Calculated properties

- zinc-blende AlP (F-43m): DD-RSH-CAM calculated E_gap 2.50 eV [measured: band gap = 2.45 eV (300 K, indirect)]
- kesterite Cu2ZnSiTe4: r2SCAN meta-GGA r2SCAN high-frequency relative permittivity 10.97